DFT results

| Formula | Space group | System | Method | Remark | Result |
|---|---|---|---|---|---|
| 3C-silicon carbide | F4̄3m | Fe replacing C, q = 0, Fe displaced into an interstitial–vacancy-like geometry, n_def = 1 × 10²⁰ cm⁻³ | HSE06 (partly with r²SCAN force constants) + T-matrix and Boltzmann transport | the same calculation in r2SCAN missed its lab check; may not be converged in the phonon mesh; from a small supercell, whose images affect the defect strongly | thermal conductivity (lattice part, 200 K) 250 W/m-K; thermal conductivity (lattice part, 400 K) 152 W/m-K; thermal conductivity (lattice part, 600 K) 113 W/m-K |
| neutral Be atom interacting with a neutral Si atom in vacuum | - | lowest electronic state found, relative to the separated-atom limit | scalar-relativistic ωB97M-V | not checked against measurements | two-body interaction energy at 2 Å separation -1.244 eV |